DFT results

With HSE06-D3(BJ)//r²SCAN+rVV10, we obtain for the etch step (*O)3SiF + HF(g) → (*O)2SiF2 + *OH (HF breaking the Si-O back bond; biaxially strained by -4%) on α-cristobalite SiO2(101) with 4.9 single silanols per nm² (1.50 nm² cell) a theoretical pre-reaction bandgap of the thin slab with surface states of 7.90 eV, an energy of the highest occupied state of the initial slab, referenced to vacuum of -9.23 eV, a vacuum-aligned LUMO level of the starting slab of -1.33 eV, a theoretical E_g of the thin slab at the TS, surface states included of 7.68 eV and a theoretical thin-slab energy gap with the products still on the surface, taking surface states into account of 7.99 eV.